Calculated properties

Compound & Space group & System & Method & Remark & Result \\
\hline
BaCu$_{2}$Se$_{2}$ & Pnma, No. 62 & Ba self-interstitial & r2SCAN with HSE06 band edges & further charges may be stable & transition level ε(2+/0) measured from the VBM 1.47 eV; transition level ε(2+/0) measured down from the CBM 0.22 eV \\
chalcopyrite LiAlTe$_{2}$ & - & Si replacing Al & r2SCAN+rVV10 with HSE06 band edges & - & transition level ε(+/0) measured from the VBM 1.88 eV; transition level ε(+/0) measured down from the CBM 1.20 eV; transition level ε(0/-) measured from the VBM 2.09 eV; transition level ε(0/-) measured down from the CBM 0.99 eV \\
(010) C$_{16}$H$_{12}$CdN$_{10}$S$_{2}$ surface & P$\bar{1}$, No. 2 & outermost layer H, subsurface H and C, from the bulk band edges & HSE06 hybrid DFT & - & E$_{vac}$ − E$_{CBM}$ 1.8 eV \\
alpha-Al$_{2}$O$_{3}$ & - & Ru at an interstitial site & DD-RSH-CAM & further charges may be stable & FWHM at 300 K of the luminescence from hole capture by a centre of charge +1 0.95 eV \\
MgAs$_{4}$ & P4$_{1}$2$_{1}$2, No. 92 & Sn replacing As, at (0.07, 0.68, 0.8) on the 8b Wyckoff position & HSE06 hybrid DFT & - & transition level ε(0/-) measured from the VBM 0.33 eV; transition level ε(0/-) measured down from the CBM 1.14 eV \\
GaAs & F-43m & H migration by the interstitial mechanism, zinc-blende, charge -1 & HSE06 hybrid DFT & - & 3D migration barrier 0.98 eV \\
LaMg3Bi3 & R-3 & interstitial La, in the growth that favours it most & r2SCAN+rVV10 with HSE06 band edges & - & defect formation energy with E$_{F}$ halfway between the VBM and CBM 0.15 eV \\
polar orthorhombic HfO$_{2}$ & Pca2$_{1}$, No. 29 & Si at an interstitial site & r2SCAN with HSE06 band edges & - & transition level ε(4+/2+) measured from the VBM 3.92 eV; transition level ε(4+/2+) measured down from the CBM 2.16 eV; transition level ε(2+/0) measured from the VBM 4.29 eV; transition level ε(2+/0) measured down from the CBM 1.80 eV; transition level ε(0/2-) measured from the VBM 4.81 eV; transition level ε(0/2-) measured down from the CBM 1.27 eV \\
In$_{2}$TeO$_{6}$ & P321, No. 150 & Cr replacing In, crystallographic site 3f, (x, y, z) = (0.71, 0, 0.5) & r2SCAN with HSE06 band edges & further charges may be stable & zero-phonon line energy E$_{ZPL}$ for capture of a hole by the defect with charge 0 1.74 eV; lattice reorganization energy λ (h⁺ capture, initial q = 0) 0.71 eV; mean phonon energy E$_{ph}$ for capture of a hole by the 0 charge state 65 meV; lower-bound estimate of the Huang–Rhys parameter S for hole trapping in charge state 0 10.9; classical NMP hole-capture barrier (initial charge state 0) 0.37 eV; luminescence band maximum for radiative capture of a hole by the defect with charge 0 1.03 eV \\
Ru2Ge3 & Pbcn & Sb on Ge's site, site 8d at 0.07 0.22 0.96 & HSE06 hybrid DFT & - & transition level ε(+/0) measured from the VBM 0.87 eV; transition level ε(+/0) measured down from the CBM 0.00 eV \\
(111) ScTiFe$_{4}$ surface & F$\bar{4}$3m, No. 216 & outermost layer Sc, subsurface 3 Fe and, on the other side, outermost layer Fe, subsurface Ti & r2SCAN meta-GGA & - & surface energy averaged over both terminations 2.53 J m⁻²; half the trace of the mean surface stress tensor (tensile positive) 2.3 N/m \\
(010) La$_{3}$WO$_{7}$ surface & P2$_{1}$/m, No. 11 & outermost layer La$_{2}$O$_{3}$, subsurface 2 O and, on the other side, outermost layer 2 O, subsurface LaW & r2SCAN+U & - & surface energy averaged over both terminations 1.14 J m⁻²; half the trace of the mean surface stress tensor (tensile positive) -0.1 N/m \\